crystal  case  method  remark  net Mo growth per cycle (200 °C) [atoms/nm²]  net Mo growth per cycle (400 °C) [atoms/nm²]
Mo((CH3)3CN)2(N(CH3)2)2/purge/Al(CH3)3/purge sequence for thermal ALD of Mo on Mo(321)  doses: 10 Pa for 2 s then 100 Pa for 10 s, with 5 s purges  a mean-field microkinetic model on rev-vdW-DF2 (worse than guessing on published processes)  this model missed its lab check; every site acts as a step edge in the model; the model has no sink for the precursor's carbon, so any that stays limits growth; saturation is unsure, as dense layers rebuild the surface; no growth of Mo, with solid C favoured; that may be false, as this functional puts deposition too far uphill; not yet steady  0.00  0.00